Calculated properties

SrLaMgSbO6 [Pc] was studied in r²SCAN, where its theoretical density equals 6.14 g/cm^3, its ΔE vs. competing phases equals -41 meV atom⁻¹ and its atomization energy per atom equals 5.57 eV per atom.
intermetallic Pd₃Au₇ [C2/m, #12] was studied in r²SCAN, where its theoretical density equals 16.86 g/cm^3, its ΔE vs. competing phases equals 18 meV atom⁻¹ and its atomization energy per atom equals 3.71 eV per atom.
the lanthanum tantalum oxide LaTa₂O₆ [C2/m, #12] was studied in r2SCAN+rVV10, where its theoretical density equals 7.83 g/cm^3, its ΔE vs. competing phases equals 100 meV atom⁻¹, its atomization energy per atom equals 7.49 eV per atom and its electronic density of states at the Fermi level N(EF) equals 0.06 per eV per atom.
When BiVO4 (pucherite, Pbcn) is measured, the density is 6.63 g/cm³ (calculated from unit cell, X-ray). Within r²SCAN, the bismuth vanadium oxide BiVO₄ [I4₁/acd, #142] is found to have a theoretical density of 6.31 g/cm^3, a ΔE vs. competing phases of 25 meV atom⁻¹ and an atomization energy per atom of 5.14 eV per atom.
the silver nickel fluoride AgNiF₃ [Cmcm, #63] was studied in r²SCAN, where its theoretical density equals 6.18 g/cm^3, its ΔE vs. competing phases equals 6 meV atom⁻¹ and its atomization energy per atom equals 3.84 eV per atom.
Within r2SCAN+rVV10, the indium gallium selenide InGa₃Se₅ [P1, #1] is found to have a theoretical density of 4.98 g/cm^3, a ΔE vs. competing phases of 36 meV atom⁻¹ and an atomization energy per atom of 3.46 eV per atom.
Fe3CoGa [Cm] was studied in r²SCAN, where its theoretical density equals 8.23 g/cm^3, its ΔE vs. competing phases equals 57 meV atom⁻¹, its atomization energy per atom equals 4.43 eV per atom and its electronic density of states at the Fermi level N(EF) equals 0.44 per eV per atom.
the gallium aluminum antimonide GaAl₂Sb₃ [Cc, #9] was studied in r2SCAN+rVV10, where its theoretical density equals 4.67 g/cm^3, its ΔE vs. competing phases equals 3 meV atom⁻¹ and its atomization energy per atom equals 3.36 eV per atom.
antiperovskite Nd₃SnN was studied in r²SCAN, where its theoretical density equals 7.50 g/cm^3, its ΔE vs. competing phases equals -25 meV atom⁻¹ and its electronic density of states at the Fermi level N(EF) equals 0.58 per eV per atom.
Within PBEsol, the zirconium iridium silicide ZrIrSi [Pnma, #62] is found to have a theoretical density of 10.93 g/cm^3, a ΔE vs. competing phases of -119 meV atom⁻¹ and an electronic density of states at the Fermi level N(EF) of 0.61 per eV per atom.
Within r²SCAN, LiNb₂O₄H [R3̄m, #166] is found to have a theoretical density of 5.69 g/cm^3, a ΔE vs. competing phases of 25 meV atom⁻¹ and an atomization energy per atom of 5.84 eV per atom.
Within r2SCAN+rVV10, YGeS [P4/nmm] is found to have a theoretical density of 5.17 g/cm^3, a ΔE vs. competing phases of 42 meV atom⁻¹, an atomization energy per atom of 5.39 eV per atom and an electronic density of states at the Fermi level N(EF) of 0.30 per eV per atom.
Within r2SCAN+rVV10, Ni2SnAs [Pbcm] is found to have a theoretical density of 8.49 g/cm^3, a ΔE vs. competing phases of 12 meV atom⁻¹, an atomization energy per atom of 4.39 eV per atom and an electronic density of states at the Fermi level N(EF) of 0.54 per eV per atom.
the tin oxide Sn₉O₁₄ [P2/c, #13] was studied in r2SCAN+rVV10, where its theoretical density equals 6.63 g/cm^3, its ΔE vs. competing phases equals 37 meV atom⁻¹ and its atomization energy per atom equals 4.84 eV per atom.
Ca4PrTb3Al4Te16 [P-1] was studied in r2SCAN+rVV10, where its theoretical density equals 4.91 g/cm^3 and its ΔE vs. competing phases equals 16 meV atom⁻¹.
Within r²SCAN, Sc4Ag2GaAl [P4/mmm] is found to have a theoretical density of 5.19 g/cm^3, a ΔE vs. competing phases of 10 meV atom⁻¹, an atomization energy per atom of 3.97 eV per atom and an electronic density of states at the Fermi level N(EF) of 0.56 per eV per atom.
Within r²SCAN, Ba2Zn(BO3)2 [C2/m] is found to have a theoretical density of 5.33 g/cm^3, a ΔE vs. competing phases of 17 meV atom⁻¹ and an atomization energy per atom of 5.91 eV per atom.
Within r²SCAN, CdIn2GeN4 [Pmn21] is found to have a theoretical density of 6.81 g/cm^3, a ΔE vs. competing phases of -3 meV atom⁻¹ and an atomization energy per atom of 3.72 eV per atom.
ScGaWO6 [C2/c] was studied in r²SCAN, where its theoretical density equals 6.43 g/cm^3 and its atomization energy per atom equals 6.17 eV per atom.
the lithium nickel manganese oxide Li₈NiMn₃O₁₂ [P2, #3] was studied in r2SCAN+rVV10, where its theoretical density equals 4.06 g/cm^3, its ΔE vs. competing phases equals 2 meV atom⁻¹ and its atomization energy per atom equals 4.75 eV per atom.
Ca4SnAs4 [P-421c] was studied in r²SCAN, where its theoretical density equals 3.83 g/cm^3, its ΔE vs. competing phases equals 57 meV atom⁻¹ and its atomization energy per atom equals 3.65 eV per atom.
intermetallic Ti₄Fe₃Hg₃ [P4/mmm, #123] was studied in r²SCAN, where its theoretical density equals 9.76 g/cm^3, its ΔE vs. competing phases equals 54 meV atom⁻¹, its atomization energy per atom equals 3.52 eV per atom and its electronic density of states at the Fermi level N(EF) equals 0.54 per eV per atom.
Cu(HSO₄)₂ [P2₁/c, #14] was studied in r2SCAN+U+rVV10, where its theoretical density equals 3.00 g/cm^3 and its ΔE vs. competing phases equals 2 meV atom⁻¹.
Within r²SCAN, FeSi-type RuGe is found to have a theoretical density of 10.09 g/cm^3 and an atomization energy per atom of 5.35 eV per atom.